ZrIrZnAl (space group F-43m) by r2SCAN → energy above the convex hull 75 meV atom⁻¹, cohesive energy (E_coh) 5.20 eV atom⁻¹, ρ 9.80 g/cm³, formation energy E_f calculated with spin–orbit coupling (SOC) -0.723 eV atom⁻¹
Y2Mg2Ge3 (space group C2/m) by r2SCAN → E_f -0.65 eV atom⁻¹
orthorhombic GaIrS (space group Pmn2₁, orthorhombic) by r2SCAN → per-atom electron population of the occupied Ga(4s) states 1.2, barycentre of the filled part of the Ga 4s band referenced to the valence band edge Ev -5.86 eV, per-atom electron population of the occupied Ga(4p) states 1.9, barycentre of the filled part of the Ga 4p band referenced to the valence band edge Ev -3.44 eV, per-atom electron population of the occupied Ir(5d) states 7.8, barycentre of the filled part of the Ir 5d band referenced to the valence band edge Ev -2.90 eV
tetragonal CaPtAl₂Si (space group I4mm, tetragonal) by r2SCAN → volume-specific absorption cross-section σ_abs/V of a small sphere in H₂O (400–700 nm) 12 μm²/μm³, volume-specific absorption cross-section σ_abs/V of a small sphere in H₂O (700–1350 nm) 6.7 μm²/μm³